DFT results

crystal, system, functional, remark, shortest distance from the molecule's O to the surface's Ru [Å], shortest distance from the molecule's C to the surface's Ru [Å], height of the precursor's Ru above the undisturbed layer's top heavy atom [Å], net Bader charge of the adsorbed molecule [e]
bare ruthenium(0001), "bis(acetylacetonato)dicarbonylruthenium adsorbed on a full inhibitor layer of (dimethylamino)trimethylsilane (bound by SiMe3(NMe2) → SiC5H14N* + ½ H2; 1.9 per nm²), 1.57 nm² of surface per supercell", r2SCAN+rVV10, "the inhibitors move aside, over an unknown barrier", 2.10, 1.98, -1.8, -1.54